First-principles data

r²SCAN run on Ag4 Hg2 S1 Se3 Sn2 Te4 (space group No. 8) (remark: doubtful: it includes the strain energy of another functional's geometry) finished: Ag2HgSnSe2Te2–Ag2HgSnS2Te2 mixing energy (Fmm2 endmembers as reference) = -0.127 meV per atom